Calculated properties

## Au substituting for Si at the Σ5 (310)[001] symmetric tilt grain boundary in diamond-cubic Si, substituting on the most open Si site, charge 0, one solute atom per 0.94 nm²
r²SCAN results
remark: not checked against measurements
solute segregation energy, referenced to a substitutional site in bulk Si (negative values favour segregation): -0.31 eV